Within ωB97X-D3(BJ), gaseous CuCl(NH3)⁻ (doublet, anion of: amminechlorocopper) is found to have an internuclear separation R(Cu–Cl) of 2.125 Å, an internuclear separation R(Cu–N) of 1.951 Å and a θ(Cl–Cu–N) of 180 deg.

gaseous CuCl(thf) (thf: tetrahydrofuran) was studied in PBE0-D3(BJ), where its Cu-Cl internuclear separation (center-ligand) equals 2.053 Å, its Cu-O internuclear separation (center-ligand) equals 1.907 Å, its IAO net atomic charge on the central copper atom equals 0.54 e and its Bader partial charge on the Cu centre equals 0.55 e.

the first-order saddle point on the gas-phase ligand-exchange pathway from CuCl + Si₂H₆ to CuH + SiH₃SiH₂Cl (on the singlet potential energy surface) was studied in ωB97X-D3(BJ), where its Cu···Cl separation in the bond undergoing cleavage equals 2.10 Å, its Mayer bond order of the breaking Cu–Cl bond equals 0.81, its Si···H separation in the bond undergoing cleavage equals 2.62 Å, its Mayer bond order of the breaking Si–H bond equals 0.10, its bond-forming Cu···H distance equals 1.49 Å and its Mayer bond index for the forming Cu-H bond equals 0.81.

Within PBE0-D3(BJ), gaseous CuCl(CNMe) (CNMe: methyl isocyanide) is found to have a Cu-Cl internuclear separation (center-ligand) of 2.069 Å, a Cu-C internuclear separation (center-ligand) of 1.803 Å, an IAO net atomic charge on the central copper atom of 0.62 e and a Bader partial charge on the Cu centre of 0.58 e.

gaseous CuCl(PMe3) was studied in PBE0-D3(BJ), where its Cu-Cl internuclear separation (center-ligand) equals 2.079 Å, its Cu-P internuclear separation (center-ligand) equals 2.143 Å, its IAO net atomic charge on the central copper atom equals 0.47 e and its Bader partial charge on the Cu centre equals 0.38 e.

Within ωB97X-D3(BJ), the gas-phase ligand exchange CuCl + AlI3 → CuI + AlClI2 is found to have a length of the first reactant's copper–chlorine bond undergoing reaction of 2.08 Å, a Mayer bond order (MBO) of the reactive Cu–Cl bond in the first reactant of 0.94, a Hirshfeld charge of Cu in the first reactant of 0.42 e, a reacting Al-I bond distance in reactant 2 of 2.43 Å, an Al-I Mayer BO (reacting bond, reactant 2) of 1.29 and a q_Hirshfeld(Al) in reactant 2 of 0.35 e.

Within ωB97X-D3(BJ), gaseous CuCl(py)⁻ (doublet, anion of: chloro(pyridine)copper) is found to have an internuclear separation R(Cu–Cl) of 2.135 Å, an internuclear separation R(Cu–N) of 1.889 Å and a θ(Cl–Cu–N) of 180 deg.

Within ωB97X-D3(BJ), gaseous CuCl(CNMe)⁻ (doublet, anion of: chloro(methyl isocyanide)copper) is found to have an internuclear separation R(Cu–Cl) of 2.159 Å, a central atom–ligand distance d(Cu–C) of 1.847 Å and a θ(C–Cu–Cl) of 178 deg.

Within ωB97X-D3(BJ), gaseous CuCl(N2)⁻ (doublet, anion of: chloro(dinitrogen)copper) is found to have an internuclear separation R(Cu–Cl) of 2.150 Å, a central atom–ligand distance d(Cu–N) of 1.894 Å and a θ(Cl–Cu–N) of 174 deg.

the reactant complex of the gas-phase abstraction CuCl + SiCl3 → Cu + SiCl4 (2S+1 = 2) was studied in ωB97X-D3(BJ), where its copper–chlorine distance for the bond that the reaction cleaves equals 2.09 Å, its copper-chlorine bond order from Mayer analysis for the bond that the reaction breaks equals 1.00, its r(Si–Cl) for the bond made in the reaction equals 4.04 Å and its Si–Cl Mayer BO (bond made in the reaction) equals 0.07.

gaseous CuCl(PF3)⁺ (doublet, cation of: chloro(trifluorophosphine)copper) was studied in ωB97X-D3(BJ), where its internuclear separation R(Cu–Cl) equals 2.081 Å, its internuclear separation R(Cu–P) equals 2.278 Å and its θ(Cl–Cu–P) equals 154 deg.

gaseous CuCl(py)⁺ (doublet, cation of: chloro(pyridine)copper) was studied in ωB97X-D3(BJ), where its internuclear separation R(Cu–Cl) equals 2.040 Å, its internuclear separation R(Cu–N) equals 1.902 Å and its θ(Cl–Cu–N) equals 159 deg.

gaseous CuCl2⁻ (singlet, anion of: copper dichloride) was studied in ωB97X-D3(BJ), where its central atom–ligand distance d(Cu–Cl) equals 2.145 Å and its θ(Cl–Cu–Cl) equals 180 deg.

the reactant complex of the gas-phase ligand exchange CuCl + BH3 → CuH + BH2Cl (singlet) was studied in ωB97X-D3(BJ), where its copper–chlorine distance for the bond that the reaction cleaves equals 2.10 Å, its copper-chlorine bond order from Mayer analysis for the bond that the reaction breaks equals 1.03, its boron–hydrogen distance for the bond that the reaction cleaves equals 1.22 Å, its boron-hydrogen bond order from Mayer analysis for the bond that the reaction breaks equals 0.79, its r(Cu–H) for the bond made in the reaction equals 1.82 Å and its Cu–H Mayer BO (bond made in the reaction) equals 0.21.

Within ωB97X-D3(BJ), the initial complex formed by CuCl and SiH₂Cl₂ en route to Cu(SiHCl₂) and HCl via gas-phase silylation (total electron spin 0) is found to have a copper–chlorine distance for the bond that the reaction cleaves of 2.08 Å, a copper-chlorine bond order from Mayer analysis for the bond that the reaction breaks of 0.96, a hydrogen–silicon distance for the bond that the reaction cleaves of 1.47 Å, a hydrogen-silicon bond order from Mayer analysis for the bond that the reaction breaks of 0.95, a r(Cu–Si) for the bond made in the reaction of 2.87 Å and a Cu–Si Mayer BO (bond made in the reaction) of 0.11.

Within ωB97X-D3(BJ), the transition state of the gas-phase abstraction CuCl + SiH3 → Cu + SiH3Cl (on the doublet surface) is found to have a Cu···Cl separation in the bond undergoing cleavage of 2.29 Å, a Mayer bond order of the breaking Cu–Cl bond of 0.48, a bond-forming Si···Cl distance of 2.32 Å and a Mayer bond index for the forming Si-Cl bond of 0.67.

Within ωB97X-D3(BJ), the gas-phase ligand exchange CuI + AlCl3 → CuCl + AlCl2I is found to have a Cu-Cl distance (new bond, first product) of 2.08 Å, a Mayer bond order (MBO) of the newly formed Cu–Cl bond in the first product of 0.94 and a Cu Hirshfeld charge (first product) of 0.42 e.

Within ωB97X-D3(BJ), gaseous CuClBr⁺ (singlet, rearranged, cation of: bromochlorocopper) is found to have an internuclear separation R(Cu–Cl) of 2.236 Å, an internuclear separation R(Cu–Br) of 3.235 Å and a θ(Br–Cu–Cl) of 42 deg.

Within ωB97X-D3(BJ), the gas-phase ligand exchange Cu(Me-amd) + SiH2Cl2 → CuCl + SiH2ClN(C(CH3)(NCH3))(CH3) (Me-amd: N,N'-dimethylacetamidinate) is found to have a Cu-Cl distance (new bond, first product) of 2.08 Å, a Mayer bond order (MBO) of the newly formed Cu–Cl bond in the first product of 0.94, a Cu Hirshfeld charge (first product) of 0.42 e, a distance between the newly bonded Si and N atoms in the second product of 1.79 Å, a Si–N Mayer bond order in the second product (new bond) of 1.37 and a Hirshfeld atomic charge of Si in the second reaction product of 0.33 e.

gaseous CuCl(PMe3)⁻ (doublet, anion of: chloro(trimethylphosphine)copper) was studied in ωB97X-D3(BJ) (remark: the ion is at best metastable), where its internuclear separation R(Cu–Cl) equals 2.296 Å, its internuclear separation R(Cu–P) equals 2.258 Å and its θ(Cl–Cu–P) equals 99 deg.

Within ωB97X-D3(BJ), the pre-reaction complex of the gas-phase protolysis CuCl + HCOOH → Cu(HCOO) + HCl (total electron spin 0) is found to have a copper–chlorine distance for the bond that the reaction cleaves of 2.08 Å, a copper-chlorine bond order from Mayer analysis for the bond that the reaction breaks of 0.95, a hydrogen–oxygen distance for the bond that the reaction cleaves of 0.98 Å, a hydrogen-oxygen bond order from Mayer analysis for the bond that the reaction breaks of 0.91, a r(Cu–O) for the bond made in the reaction of 1.94 Å and a Cu–O Mayer BO (bond made in the reaction) of 0.42.